1. interstitial hydrogen close to the interface between SiO₂ and GaN(11̄00), 5.7 Å into the GaN from interface 1, bonded to 1 Ga + 1 N at charge +1, bonded to 3 Ga at charge -1: HSE06 (remark: one site in one model; the H stays a proton, with its electrons on the stack's own atoms; this method missed its lab check) a_iso (69Ga, atom with the most spin, q = 0) 1993.0 MHz
2. interstitial H near the interface of amorphous Al2O3 on β-Ga2O3(-201), 0.0 Å into the β-Ga2O3 from interface 2, bonded to 1 O at charge +1, bonded to 1 Ga at charge -1: HSE06 (remark: one site in one model; the H stays a proton, with its electrons on the stack's own atoms; this method missed its lab check) a_iso (69Ga, atom with the most spin, q = 0) 5132.7 MHz
3. N vacancy near the interface of Si₃N₄ on the polar faces of GaN, 1.5 Å into amorphous Si₃N₄ from interface 1 (Ga face, (0001), of GaN), site bonded to 1 Ga + 2 Si: HSE06 (remark: one site in one model; the defect moves or rebonds away from this site; this method missed its lab check) a_iso (69Ga, atom with the most spin, q = 0) 2209.5 MHz